DFT results

Compound & Symmetry & System & Method & Remark & Substitution energy [eV] \\
\hline
Bi$_2$Si$_3$O$_9$ & P6$_3$/m & Na$_\text{Bi}$, 1 in 4 & MACE-MPA-0 (machine-learned potential) & - & 2.18 \\
Pt$_3$MgO$_6$ & Cmmm & Li$_\text{Mg}$, 1 in 4 & mBEEF & doubtful: it includes the strain energy of another functional's geometry & 1.93 \\
Ta2RhC & R-3m & V substituting for Ta, 1 in 14 & HSE06 & - & 0.31 \\
Ga$_3$In$_4$N$_7$ & Cm & As$_\text{N}$ (site 6 of 7), 1 in 21 & PET-OMat-S (machine-learned potential) & - & 1.78 \\
Al$_3$P$_2$As & P$\bar{4}$m2 & Si$_\text{Al}$ (site 4 of 4), 1 in 24 & HSE06 & - & 2.15 \\
Al$_2$In$_5$P$_7$ & P1 & Si$_\text{In}$ (site 2 of 5), 1 in 10 & PBEsol & doubtful & 0.88 \\
Sb$_2$S$_3$ & P$\bar{1}$ & Se$_\text{S}$ (site 1 of 6), 1 in 24 & TM & doubtful: it includes the strain energy of another functional's geometry & 0.21 \\
Sc4AgZn2In & R-3m & Mg substituting for Zn, 1 in 8 & LDA & doubtful: it includes the strain energy of another functional's geometry & 0.57 \\
H$_4$CdCN$_2$OCl$_2$ & P$\bar{1}$ & Te$_\text{Cl}$ (2-fold site), 1 in 8 & HSE06+D3(BJ) & - & 3.24 \\
Cu$_5$Y$_4$La & P4/mmm & Zr$_\text{Y}$ (site 2 of 2), 1 in 16 & r2SCAN+SOC & doubtful: it includes the strain energy of another functional's geometry & 0.33 \\
Ga$_2$In$_3$P$_2$As$_3$ & Cm & C$_\text{P}$ (next to 2 Ga and 2 In), 1 in 6 & PBEsol & - & 2.95 \\
AlPd$_2$La$_5$ & Fmmm & Zn$_\text{Al}$, 1 in 4 & PBEsol & - & 0.25 \\